At the HSE06 level, CuInGeS4 (I-4, tetragonal) shows a calculated smallest direct band-gap energy Eg,dir of 1.95 eV and a calculated band gap including spin-orbit coupling of 1.94 eV.
At the r2SCAN+rVV10 level, the (102) face of ottemannite Sn2S3 shows an E_surf of 0.31 J/m².
According to r2SCAN, the (11-20) surface of Cu12VAs3S16 (R3c) has an E_surf of 0.45 J/m².
At the HSEsol level, NaTl7Sn8P8S32 (P1) shows a calculated energy band gap of 2.20 eV.
At the r2SCAN level, a neutral C vacancy in HfNb2C3 (P-3m1) shows a change in total cell magnetization due to one vacancy of 0.00 μ_B.
At the HSE06 level, ordered CdSe0.25S0.75 (P-43m, cubic) shows a calculated smallest direct band-gap energy Eg,dir of 1.94 eV.
At the HSEsol level, α-Y2TiO5 shows a calculated energy band gap of 5.27 eV.
At the HSE06 level, Tb6AuSb5 (C2/m, monoclinic) (remark: 4f levels left out) shows a calculated energy band gap of 0.00 eV.
At the PET-MAD level, the (100) face of cubic ZrN shows an E_ads(H2O, molecular) (MLIP energies and geometries) of -0.66 eV.
At the r2SCAN+rVV10 level, the (110) surface of chalcopyrite CuGaTe2 (I-42d) (against: TiO2) shows a VBM depth below vacuum (semi-local functional) of 4.76 eV and an electron affinity (semilocal DFT) of 3.98 eV.
According to r2SCAN+U, CsFeSiO4 (Pna2_1, orthorhombic) has a site magnetic moment (max.) of 3.80 μ_B, a saturation magnetic polarisation Js of 0.00 T and a ferromagnetic stabilization energy relative to the lowest competing magnetic order of -14 meV per magnetic atom.
At the HSE06 level, Ag16Sn7WTe8S16 (Fmm2, orthorhombic) shows a calculated energy band gap of 0.76 eV.
At the HSE06 level, BaTi2Nb2O6 (P4/mmm, tetragonal) shows a formation energy per atom of -2.73 eV/atom.
At the r2SCAN level, Sr2Ca2Bi2O (I4/mmm, tetragonal) shows a D_calc of 5.69 g/cm^3, a ΔE vs. competing phases of -54 meV/atom and a cohesive energy Ec of 3.94 eV/atom.
According to r2SCAN, the (01-15) face of Zr2GeTe (R3m, rhombohedral) has an E_surf of 0.96 J/m².
At the HSE06 level, Sr9Cu2Zn4O14 (C2/m) shows a calculated smallest direct band-gap energy Eg,dir of 3.67 eV, a D_calc of 5.19 g/cm^3 and a ΔE vs. competing phases of -12 meV/atom.
At the TASK level, ilmenite MgTiO3 shows a calculated difference between the minimum direct gap and the fundamental gap with the TASK functional of 0.02 eV.
At the r2SCAN level, the (110) surface of ZrMoMn (Imma) shows an E_surf of 2.43 J/m².
According to r2SCAN, the (11-20) face of La2Rh2Zn15 (R-3m, rhombohedral) has an E_surf of 1.16 J/m².
At the a search for surface states (r2SCAN+rVV10) level, Ag2ZnGeSeS3 (Cm, monoclinic) (remark: may differ on a face or cut of like energy) shows a calculated intrusion of empty surface bands into the bulk gap of 0.00 eV, a calculated extent of occupied surface states into the band gap of 0.00 eV and a calculated total in-gap energy width of surface states of 0.00 eV.
According to derived from a search for surface states (r2SCAN), Ga2SiSe (I-42d, tetragonal) has a surface-to-bulk band gap ratio (semilocal DFT) of 81 %.
According to DD-r2SCANH with spin-orbit coupling, LiTa3O8 (P21/c) has a calculated energy band gap of 5.99 eV.
According to r2SCAN, the (101) face of Zn3Te2Se (Cc, monoclinic) has an E_surf of 0.34 J/m².
According to r2SCAN, Sc4Ni3Ga (R-3m, rhombohedral) has a shear elastic modulus of 49 GPa and a Young's modulus (Y) of 129 GPa.